| crystal | space group | case | theory | magnetic moment per atom [μB per atom] | expt. |
|---|---|---|---|---|---|
| ZrFe6Ge6 | P6/mmm | spins ferromagnetic | PBEsol | 0.8 | - |
| Cu6MnO4 | #137 | - | r2SCAN | 0.5 | - |
| Ba2SrCr2O7 | I4/mmm | - | r2SCAN | 0.3 | - |
| Mg2ZrVS6 | #146 | - | PBE | 0.1 | - |
| CuMnSb | #119 | under biaxial strain of +2% in the (001) plane | rSCAN | 0.0 | - |
| Mg4VN4 | #215 | ε_biax = +2.4% in the (110) plane, all other strains zero | optB88-vdW | 0.1 | - |
| Fe2CoNi | #25 | shear strain of +2.4% between the [001] and [010] directions | PBEsol | 1.7 | - |
| SmO | Fm-3m | - | PBE | 2.9 | - |
| tetragonal FeTe | - | - | HSE06 | 1.6 | - |
| Mn2W2O7 | #12 | - | PBE+U | 0.0 | - |
| Y2FeAl3 | R-3m | - | optB88-vdW | 0.3 | - |
| MnFeCo | P3m1 | +2.4% uniaxial strain along [11-20] | r2SCAN | 2.3 | - |
| α-Cr2O3 | - | shear strain of +2.4% between the [11-20] and [1-100] directions | RPBE | 0.0 | - |
| CoAg | #187 | uniaxial [1-100] strain of -3.6% | WC | 0.9 | - |
| KMn4SbO7 | #36 | - | PBE+U | 0.0 | - |
| Fe6GaSn | P-6m2 | at 7.5 GPa | PBEsol | 1.6 | - |
| Li2Mn2Si2O7 | Ama2 | - | r2SCAN | 0.0 | - |
| CaMnN2 | P63/mmc | spins alternating (0001) planes | PBE | 0.0 | - |
| Fe2O3 | R-3c | - | LDA | 0.4 | saturation moment per atom 0.002 μB (α (hematite), in a saturating field, along perpendicular to [111], weak ferromagnetic moment of canted antiferromagnet) |
| Fe3N4 | Fd-3m | - | LDA+U | 0.7 | - |
| Ba2RuNbO6 | #123 | under biaxial strain of +1.5% in the (110) plane | LDA (VWN) | 0.0 | - |
| Y2CoAsO7 | Imma | - | PBE+U | 0.0 | - |
| Fe2PtNi | Cmmm | - | PBEsol | 1.6 | - |
| Nb2MoVO8 | #6 | - | PBE | 0.2 | - |